Experimentally, Cu2CdSiS4 (Pmn21) has a band gap of 2.45 eV (orthorhombic). At the r2SCAN level, Cu2CdSiS4 in Pmn21 shows a calculated band gap of 1.44 eV.
At the HSE06 level, Mg₃BiSb in P3m1 shows a calculated band gap of 0.39 eV.